r2SCAN ΔSCF gives the nearest metal to an H on metal at an O vacancy holding one H (charge +1) in amorphous InGaZnO_x (In/Ga/Zn molar ratio 4/1/1) (remark: not checked against measurements; a learned potential made the glass; some sites include a lasting rearrangement of the glass) an In 3d ΔBE spread (1σ over the 8 selected sites that are In) of 0.19 eV.
r2SCAN ΔSCF predicts that the metal atom (of those within 4 Å) whose 1s level changes most at interstitial H (charge +1) in amorphous In-Ga oxide (In:Ga = 3:1) (remark: not checked against measurements; a learned potential made the glass; some sites include a lasting rearrangement of the glass) has an In 3d ΔBE spread (1σ over the 12 selected sites that are In) of 0.32 eV.
HSE06 ΔSCF on r2SCAN geometries predicts that the nearest metal to an H on metal at an O vacancy holding one H (charge +1) in a-In-Ga-O (cation ratio In:Ga = 2:1) (remark: not checked against measurements; a learned potential made the glass; some sites include a lasting rearrangement of the glass) has an In 3d ΔBE spread (1σ over the 4 selected sites that are In) of 0.33 eV.
HSE06 ΔSCF on r2SCAN geometries predicts that the metal atom (of those within 4 Å) whose 1s level changes most at interstitial H (charge +1) in amorphous In-Ga-Zn oxide (In:Ga:Zn = 1:1:2) (remark: not checked against measurements; a learned potential made the glass; some sites include a lasting rearrangement of the glass) has an In 3d ΔBE spread (1σ over the 4 selected sites that are In) of 0.12 eV and a Zn 2p ΔBE spread (1σ over the 12 selected sites that are Zn) of 0.33 eV.
r2SCAN ΔSCF predicts that the nearest metal to an H on metal at an O vacancy holding one H (charge -1; with two electrons trapped on metals) in amorphous In-Ga-Zn oxide (In:Ga:Zn = 2:1:1) (remark: not checked against measurements; a learned potential made the glass; most sites may ionize in a larger cell; some sites include a lasting rearrangement of the glass; most sites are probably less stable than at charge +1) has an In 3d ΔBE spread (1σ over the 4 selected sites that are In) of 0.20 eV and a Zn 2p ΔBE spread (1σ over the 6 selected sites that are Zn) of 0.15 eV.
r2SCAN ΔSCF gives a metal with a share of the trapped electrons at an O vacancy holding one H (charge -1; with two electrons trapped on metals) in amorphous InGaZnO_x (In/Ga/Zn molar ratio 3/2/1) (remark: not checked against measurements; a learned potential made the glass; most sites may ionize in a larger cell; some sites include a lasting rearrangement of the glass; most sites are probably less stable than at charge +1) an In 3d ΔBE spread (1σ over the 9 selected sites that are In) of 0.30 eV.
LAK ΔSCF on r2SCAN geometries predicts that the nearest metal to an H on metal at an O vacancy holding one H (charge -1; with two electrons trapped on metals) in amorphous InGaZnO4 with a low mass density of 4.75 g cm⁻³ (remark: not checked against measurements; a learned potential made the glass; some sites may ionize in a larger cell; some sites aren't minima in HSE06; most sites are probably less stable than at charge +1) has an In 3d ΔBE spread (1σ over the 4 selected sites that are In) of 0.34 eV.
LAK ΔSCF on r2SCAN geometries predicts that a metal with a share of the trapped electrons at interstitial H (charge -1; with two electrons trapped on metals) in amorphous InGaZnO_x (In/Ga/Zn molar ratio 1/3/6) (remark: not checked against measurements; a learned potential made the glass; some sites may ionize in a larger cell; some sites include a lasting rearrangement of the glass; most sites are probably less stable than at charge +1) has an In 3d ΔBE spread (1σ over the 11 selected sites that are In) of 0.27 eV and a Zn 2p ΔBE spread (1σ over the 10 selected sites that are Zn) of 0.48 eV.